Within vdW-DF-C09, Sb₂B₃P₄As (space group R3m) (remark: doubtful: it includes the strain energy of another functional's geometry) is found to have an E_form of 0.1 eV atom⁻¹.
Pd₂LaMgLi (space group I4̄m2) was studied in vdW-DF-cx, where its E_form equals -0.6 eV atom⁻¹.
AuZr₂Mg (space group P4mm) was studied in WC, where its E_form equals -0.3 eV atom⁻¹.
TlKS₃ (space group Cmc2₁) was studied in GGA-PBEsol, where its E_form equals -0.5 eV atom⁻¹.
AlIn₅Sb₆ (space group P3m1) was studied in PET-OMAD-S (machine-learned potential), where its E_form equals -0.1 eV atom⁻¹.
spinel Rh₂ZnO₄ was studied in r²SCAN, where its E_form equals -1.1 eV atom⁻¹.
Nb₄TaHfN₆ (space group P6̄m2) was studied in GAM, where its E_form equals -0.5 eV atom⁻¹.
Within optB88-vdW, TiHfCSi (space group Pmn2₁) (remark: doubtful: it includes the strain energy of another functional's geometry) is found to have an E_form of -0.5 eV atom⁻¹.
Al₂Ni (space group Fm3̄m) was studied in r²SCAN, where its E_form equals -0.5 eV atom⁻¹.
Within HSE, HfNbGe2 (space group Imm2) is found to have an E_form of -0.3 eV atom⁻¹.
Within PBEsol+D3(BJ), Al₂SrTe₄ (space group I422) is found to have an E_form of -0.8 eV atom⁻¹.
Within rev-vdW-DF2, Ag₂K₆IBr₃ (space group C2) (remark: doubtful: it includes the strain energy of another functional's geometry) is found to have an E_form of -1.2 eV atom⁻¹.
Within PBEsol+D3(BJ), InKGe (space group P6̄m2) is found to have an E_form of -0.1 eV atom⁻¹.
LaY₂Si₆ (space group P6/mmm) was studied in r²SCAN, where its E_form equals -0.6 eV atom⁻¹.
ZnIrHfY (space group F4̄3m) was studied in HSE, where its E_form equals -0.6 eV atom⁻¹.
Within MACE-MPA-0 (machine-learned potential), ZnSrBaAsSb (space group Pm) is found to have an E_form of -0.9 eV atom⁻¹.
Hf₅BN₄ (space group I4/m) was studied in vdW-DF3-opt1, where its E_form equals -1.8 eV atom⁻¹.
W₅Ta₂ (space group R3̄m) was studied in HSE (remark: doubtful: it includes the strain energy of another functional's geometry), where its E_form equals -0.1 eV atom⁻¹.
Within GGA-PBEsol, ZnCd₆S₇ (space group R3m) is found to have an E_form of -0.7 eV atom⁻¹.
Within MS-PBEl, Cu₂Pd₃W (space group P4/mmm) is found to have an E_form of -0.1 eV atom⁻¹.
K3AuI2 (space group I4/mmm) was studied in GGA-PBEsol, where its E_form equals -1.1 eV atom⁻¹.
Within HSE, NiMgGa (space group Amm2) is found to have an E_form of -0.3 eV atom⁻¹.
Within r²SCAN, NbTaCa₄As₆ (space group C2) is found to have an E_form of -0.9 eV atom⁻¹.
Within MS-PBEl, Mg4VPAs6 (space group Cm) is found to have an E_form of -0.2 eV atom⁻¹.
Within HSE, Ag₄O₃ (space group I4₁/amd) is found to have an E_form of 0.1 eV atom⁻¹.
Within MACE-MPA-0 (machine-learned potential), SnCd₂SiAs₄ (space group I4̄2m) is found to have an E_form of -0.1 eV atom⁻¹.
RuIr3 (space group Pmmm) was studied in GGA-PBEsol, where its E_form equals 0.0 eV atom⁻¹.
Ta₂AlLuO₈ (space group Imm2) was studied in GGA-PBEsol, where its E_form equals -3.0 eV atom⁻¹.
Within r²SCAN, Ta2ZnC (space group R3m) is found to have an E_form of -0.4 eV atom⁻¹.
SnLa₂SrO₆ (space group R3) was studied in GGA-PBEsol, where its E_form equals -2.8 eV atom⁻¹.
Within HSE, Zn₂Cd₂STe₂Se (space group Pm) is found to have an E_form of -0.7 eV atom⁻¹.
AlGa₄N₂Sb₃ (space group R3m) was studied in PET-MAD-S 1.6 (machine-learned potential), where its E_form equals 0.1 eV atom⁻¹.